Formula	Space group	System	Functional	Remark	Result
an isolated pair of neutral F and Ir atoms	-	lowest electronic state found, head-on collision, by centre-of-mass energy	scalar-relativistic ωB97M-V	not checked against measurements	distance of closest approach r0 at E = 1000 eV 0.504 Å; distance of closest approach r0 at E = 3000 eV 0.3433 Å
otherwise H-covered Si(001)-2×1	-	band of the rock of SnH3 bonded to Ge (2 modes per cell) at the reacting site after the step SnH4(g) → SnH3* + H* (at the two atoms of one dimer (bare Ge and bare Ge)), 2.4 nm² cell	rev-vdW-DF2	the product may have lower forms	harmonic band position averaged over modes with intensities as weights 358 cm-1
S_W substitutional defect at the (114) symmetric [1-10]-tilt grain boundary in C11b WSi2	-	one solute atom per 0.82 nm²	r²SCAN	not checked against measurements; the solute relaxes over 1 Å off that site	solute binding energy at the most stable site relative to a substitutional site in bulk WSi2, negative if bound -2.27 eV
amorphous Ta2O5 with 4.7 OH per nm²	-	tetrakis(dimethylamido)hafnium adsorbed on a full inhibitor layer of aniline (bound by aniline + OH* → C6H6N* + H2O; 3.9 per nm²), 1.27 nm² cell	rev-vdW-DF2//r2SCAN+rVV10	not checked against measurements; one patch of a glass that a learned potential made; the slab has a lower form	energy change on adsorption of the intact molecule (negative if bound) -0.66 eV
wurtzite Zn0.67Mg0.33O:Ce with 4.17% cation-site substitution and 4.17% of cation sites vacant for charge compensation	-	stress-free, one quasi-random Zn28Mg16Ce2O48 cell	HSE	the same calculation in r2SCAN+rVV10 missed its lab check	ordinary component of the high-frequency dielectric tensor, E ⊥ c 3.35; εzz^∞ (z ∥ c) 3.42
short-circuited Mo(110)/wurtzite Al0.67Sc0.33N(0001)/Mo(110) capacitor	-	8 cation planes thick, ordered alloy with zigzag chains of the rarer cation, bcc Mo strained to fit the film, abrupt single-domain model, with 2/3 N added for each outermost cation at its top interface, polarized toward the top interface	r2SCAN+rVV10	the same calculation in HSE06 missed its lab check	electron SBH at the interface on the tail side of the polarization vector 1.07 eV; electron injection barrier at the electrode to which the polarization points 1.64 eV; φBp at the interface where P points from the electrode into the film 2.29 eV; hole injection barrier at the electrode to which the polarization points 1.72 eV
thermal ALD of NiSi on Ni/Si-terminated NiSi(111) from Ni(CH2CHCH2)2, then SiCl4, then H2	-	doses: 10 Pa for 2 s then 100 Pa for 10 s then 100 Pa for 10 s, with 5 s purges	a mean-field microkinetic model on RPBE//rev-vdW-DF2 (worse than guessing on published processes)	this model missed its lab check; growth from the precursor alone may be false; the model has no sink for the precursor's carbon, so any that stays limits growth; unlimited, CVD-like growth from an endless supply of gas, off the film's composition, with solid C favoured; the precursor alone deposits more if its residues can form a compound	net growth per cycle of nickel at a deposition temperature of 400 °C 3.5 atoms/nm²; net growth per cycle of silicon at a deposition temperature of 400 °C 0.00 atoms/nm²
the gas-phase dissociative ionization e⁻ + CHF=CF → C2HF + F⁺ + 2 e⁻	-	parent molecule: 1,2-difluorovinyl radical	r2SCAN-D4//ωB97X-D3(BJ)	not checked against measurements	reaction threshold energy from thermochemistry at 0 K 20.24 eV
amorphous In-Ga-Zn oxide (In:Ga:Zn = 2:1:3)	-	O atom (bonded to 2 In, 1 Ga and 1 Zn; 2.77 Å from the defect) at an O vacancy holding one H (charge +1; as H on metal; the missing O was bonded to 1 In, 1 Ga and 2 Zn; nearest metals Ga at 1.8 Å, Zn at 2.0 Å, Zn at 2.4 Å, In at 2.6 Å and Zn at 3.5 Å)	r²SCAN	not checked against measurements; a learned potential made the glass; without the cell's charged background, about 0.2 eV higher per unit of positive charge; with the core hole its sign may differ	initial-state O 1s binding energy relative to the average for oxygen in the defect-free film 0.18 eV; O 1s binding energy shift without final-state effects, relative to the same atom in the absence of the defect 0.03 eV
conversion of adsorbed MoH2 and adsorbed hydrogen into adsorbed MoH and adsorbed H2 on Mo(110)	-	-	r2SCAN+rVV10//rev-vdW-DF2	this method puts whole depositions too far uphill	surface reaction energy ΔE, each adsorbate in its own cell 1.07 eV
Ge(100)-(2×1), with one OH and one H on each dimer, and every OH on the same side of the row	-	band of the N-C stretch of CH3 bonded to N (mixed with the C-C stretch of CH3 bonded to C; skeletal bend at Hf bonded to three N and O; the lower in wavenumber of 2 such; one mode per cell) at the reacting site after the step O-H* + Hf(NEtMe)4 → O-Hf(NEtMe)3* + HNEtMe, 1.3 nm² cell	GGA-PBEsol	not checked against measurements; the product may have lower forms	IR band intensity per simulation cell (electric field along the surface normal) 1.5 km/mol
calcium and hafnium co-doped GaN, hexagonal BN-like polymorph with planarity enforced, 4.17% and 4.17% of cation sites respectively	-	stress-free, one quasi-random Ga44Ca2Hf2N48 cell	r2SCAN+rVV10	-	average AIM (Bader) charge of Ga 1.69 e; average AIM (Bader) charge of Ca 1.42 e; average AIM (Bader) charge of Hf 2.39 e; average AIM (Bader) charge of N -1.71 e
a-SiO2 with a surface OH coverage of 4.1 per nm²	-	reaction O-H* + PH2(tBu) → O-PH(tBu)* + H2 (PH2(tBu) = (tert-butyl)phosphine), 1.45 nm² cell	optB88-vdW//r2SCAN+rVV10	r2SCAN+rVV10 missed its lab check on barriers; one patch of a glass that a learned potential made; the slab has a lower form	ETS − EIS, with the adsorbed state as initial state (IS) 2.74 eV; ETS relative to the separated reactants 1.70 eV
Cu	#225	interstitial-substitutional B-S pair (S on the Cu site), 108-site supercell, 4.05 Å apart, sharing 1 host neighbour, B beside 6 Cu	RPBE on rescaled r2SCAN geometries	not checked against measurements; the lone B has another site of nearly the same energy	Eb (positive if bound) 0.028 eV
otherwise hydrogen-covered 4H-SiC(11-20)	-	reaction SiH3* → SiH3(g) (desorption of a radical) at a surface Si atom, a neighbouring C bears H, 1.07 nm² cell	ωB97M-V//r2SCAN+rVV10	not checked against measurements	ΔE_des 3.44 eV
monoclinic HfO2	#14	complex formed by an oxygen vacancy defect and a fluorine atom occupying an oxygen lattice site, charge -2, spin 1/2, on the O site with 4 Hf at a mean 2.20 Å and the O site with 3 Hf at a mean 2.08 Å, about C1 symmetry, nucleus: O with 4 Hf at 2.08 to 2.26 Å, 2.13 Å from the atom with the most spin	HSE	-	p contribution to the site's PAW-sphere spin magnetisation 0.018 electrons
unsupported (100) thin film of brookite-phase TiO2 with 6 cation layers	-	indexed on a 9.2 × 5.4 × 5.1 Å cell, in-plane lattice relaxed, with areas as cut, bare	r2SCAN on r2SCAN+rVV10 geometries	not checked against measurements; these methods wrongly put other TiO2 phases below rutile	excess energy over the rutile-type (P42/mnm) bulk crystal 282.7 meV per cation; total energy of the uncleaved crystal relative to that of bulk rutile (space group P42/mnm) -28.7 meV per cation
amorphous In-Zn oxide (In:Zn = 1:3)	-	O atom (neighbours In at 2.04 Å (which has 5 O), Zn at 2.04 Å (4 O), Zn at 2.05 Å (5 O), Zn at 2.43 Å (5 O), Zn at 2.45 Å (5 O)), defect-free, quenched sample 2, 1 eV broadening, energy scale calibrated to ZnO's measured peak	r2SCAN with a full core hole	such values missed their lab check; a learned potential made the glass	O K-edge onset energy (σ = 0.25 Mb) 531.04 eV; normalized first moment of the O K-edge XAS spectrum over 528–548 eV 538.07 eV; photon energy at the only peak of the oxygen K-edge X-ray absorption spectrum 534.8 eV
Si dangling bond with three Si back-bonds in the near-interface region of Si(001) covered by Si2N2O	-	1.0 Å into the Si from interface 2, total charge 0, reaction: Si• + H2 → Si-H + H	HSE	one path at one site in one model; the released atom ends up bonded, not free; an end point may not be fully relaxed; this method missed its lab check	activation energy of the forward reaction 0.82 eV
the reaction 2 CoAl(s) + Co(CH2CHCH2)(CO)3(g) → Al2O3(s) + 3 Co(s) + 19/4 C(s) + 5/4 CH4(g)	-	-	RPBE//rev-vdW-DF2	this method missed its lab check, putting depositions too far uphill	E_elec(products) − E_elec(reactants) -8.04 eV; free energy of reaction, ΔGr, at 200 °C and a partial pressure of 1 bar for each gas -7.33 eV; free energy of reaction, ΔGr, at 300 °C and a partial pressure of 1 bar for each gas -7.19 eV; free energy of reaction, ΔGr, at 400 °C and a partial pressure of 1 bar for each gas -7.03 eV
organosilicate glass (SiCOH) with CH2 as a quarter of its bridges (modelled as Si32C16O48H32)	-	one NO molecule	rev-vdW-DF2 on r2SCAN+rVV10 geometries	not checked against measurements; the glass is a bond-switching model; the search can miss sites where the gas takes an electron or reacts	energy barrier for permeation from the gas phase to the highest saddle point on the most favourable path through the glass, median across 5 simulation cells 0.47 eV
gaseous IrCl	-	-	PBE0-D3(BJ)	spin-orbit coupling is treated only roughly	EBS − ET (broken-symmetry singlet vs triplet) 31.5 kJ mol⁻¹
cubic AlSb	-	zinc atom occupying an aluminum lattice site, charge -1	r2SCAN + T-matrix	not checked against measurements; the defect's scattering is probably a little low; a weak resonance can come from the cell's size	resonant frequency of phonon–defect scattering 1.6 THz
single H trapped at an O vacancy in amorphous Ga–Zn–O with an Ga:Zn cation ratio of 1:2	-	charge 0, with H bonded to Ga at 1.68 Å, Zn at 1.93 Å, and 2.60 Å from the nearest O	r²SCAN	a learned potential made the glass	net Bader charge of H -0.47 e